Calculated properties

Formula	Space group	System	Theory	net spin moment [μ_B/atom]	experiment
Cu	-	(111) slab, roughly 10 Å in thickness, outermost Cu sites occupied by Ni	DFT-PBE	0.14	-
PdCo2	P-3m1	(10-10) surface, 11.4 Å film	DFT-PBE	1.29	-
trigonal MnPdTe2 (10-10) surface	P-3m1, #164	slab thickness = 14.3 Å	DFT-PBEsol	0.90	-
cubic MnTe2	Pa-3, #205	-	DFT-PBE	0.36	-
rutile VO2 (001) surface	P4_2/mnm, #136	slab thickness = 5.7 Å	DFT-r2SCAN	0.33	-
monoclinic CoFe	P2/c, #13	-	DFT-r2SCAN	2.29	CoFe (Pm-3m): saturation moment per atom 2.4 μB (nearly complete atomic order)
SbVSe4	-	two-dimensional crystal	DFT-HSE06	0.26	-
tetragonal K2MnF4	I4/mmm, #139	-	DFT (LDA)	0.71	-